Simulation summary

In2Ga2S3Se in P3m1, +1% biaxial strain in the (0001) plane | PET-MAD-S 1.6+D3(BJ) (machine-learned potential) | cell volume per atom 24.9 Å3/atom